Computed values

| Compound | Symmetry | Case | Theory | Remark | Result |
|---|---|---|---|---|---|
| CaF2 | #225 | point defect N_F | r2SCAN with HSE06 band edges | the carriers may be the host's own; a charge may not be stable | max. stable charge state q 3 e |
| C-type Dy2O3 | - | point defect H_i | r2SCAN with HSE06 band edges | a lower state may be missing; a charge may not be stable; a further charge may be stable | max. stable charge state q 1 e; q_min (lowest stable charge state) -1 e |
| trigonal Te | P3121 | interstitial F | DD-RSH-CAM | a lower state may be missing; this method missed its lab check | max. stable charge state q 1 e; q_min (lowest stable charge state) -1 e |
| ZrO2 | #137 | point defect C_O | HSE06 hybrid DFT | - | max. stable charge state q 6 e; q_min (lowest stable charge state) -2 e |
| ordered Ge0.25Si0.75 | #115 | point defect Al_Si, ordered alloy, host site 2g (neighbors: 2 × Si, 2 × Ge, ⟨d⟩ = 2.38 Å) | HSE06 hybrid DFT | this method missed its lab check | max. stable charge state q 0.00 e; q_min (lowest stable charge state) -1 e |
| Mo-substitutional Sn in freestanding ML 2H-MoTe2 | - | - | HSE06 hybrid DFT | a charge is only barely stable | upper limit of the stable charge-state range 1 e; q_min (stable charge states) -2 e |
| Al7BN8 | #8 | point defect Ta_B, ordered phase of the alloy | HSE06 hybrid DFT | - | max. stable charge state q 2 e |
| rhombohedral Bi2Te3 | #166 | point defect F_i | HSE06 hybrid DFT | a lower state may be missing; this method missed its lab check | max. stable charge state q 1 e; q_min (lowest stable charge state) -1 e |
| ordered Ga0.125Al0.875N | #8 | point defect Ge_Al, ordered alloy, Wyckoff position 4b, coordinated by 4 N at an average distance of 1.89 Å | DD-RSH-CAM | this method missed its lab check | max. stable charge state q 1 e; q_min (lowest stable charge state) -1 e |
| hexagonal BN | - | point defect Mn_i | r2SCAN+rVV10 with HSE06 band edges | a lower state may be missing; a further charge may be stable | max. stable charge state q 2 e; q_min (lowest stable charge state) -1 e |
| 2H-MoS2 | #194 | point defect F_S | DD-RSH-CAM | this method missed its lab check | max. stable charge state q 1 e |
| zincblende Ge0.5Si0.5 | - | point defect Nb_Si | DD-RSH-CAM | a charge may not be stable | max. stable charge state q 1 e |
| wurtzite AlN | P63mc | Bi on Al's site | HSE06 hybrid DFT | - | max. stable charge state q 2 e; q_min (lowest stable charge state) -2 e |
| ceria (CeO2) | Fm-3m | interstitial Mo | r2SCAN with HSE06 band edges | a lower state may be missing; a further charge may be stable | max. stable charge state q 6 e; q_min (lowest stable charge state) 2 e |
| ferroelectric orthorhombic HfO2 | - | point defect Ti_Hf | DD-RSH-CAM | the carriers may be the host's own; a charge may not be stable; this method missed its lab check | max. stable charge state q 2 e |
| AlAs | - | point defect Ni_Al | r2SCAN with HSE06 band edges | this method missed its lab check | max. stable charge state q 0.00 e |
| rhombohedral LaAlO3 | R-3c | C on Al's site | HSE06 hybrid DFT | a further charge may be stable; this method missed its lab check | max. stable charge state q 1 e; q_min (lowest stable charge state) -1 e |
| ordered In0.75Al0.25As | #215 | point defect Ni_Al, ordered phase of the alloy | HSE06 hybrid DFT | this method missed its lab check | max. stable charge state q 0.00 e; q_min (lowest stable charge state) -1 e |
| AlSb | - | point defect Fe_Al | DD-RSH-CAM | this method missed its lab check | max. stable charge state q 0.00 e; q_min (lowest stable charge state) -1 e |
| rhombohedral AlF3 | - | point defect Si_F | HSE06 hybrid DFT | a further charge may be stable | max. stable charge state q 3 e; q_min (lowest stable charge state) -3 e |
| β-Si3N4 | P63/m | Ge on Si's site | DD-RSH-CAM | - | max. stable charge state q 0.00 e; q_min (lowest stable charge state) -2 e |
| GaSb | - | point defect Mg_Ga | DD-RSH-CAM | this method missed its lab check | max. stable charge state q 0.00 e; q_min (lowest stable charge state) -1 e |
| c-In2O3 | - | point defect Cu_i | DD-RSH-CAM | a lower state may be missing; the carriers may be the host's own; a charge may not be stable; this method missed its lab check | max. stable charge state q 3 e |
| CuAu-I Ga0.5Al0.5As | - | point defect Zn_Al, ordered phase of the alloy | r2SCAN with HSE06 band edges | this method missed its lab check | max. stable charge state q 0.00 e; q_min (lowest stable charge state) -1 e |